orthorhombic MgCd2Te3 (No. 36); r2SCAN; volume 34.8 Å³ per atom
monoclinic CaLa2CoO6 (No. 14); r2SCAN+U; volume 12.9 Å³ per atom
tetragonal FeCo4Ni8 (No. 87); r2SCAN; volume 10.7 Å³ per atom
rhombohedral HgPb4 (No. 166); r2SCAN; volume 30.0 Å³ per atom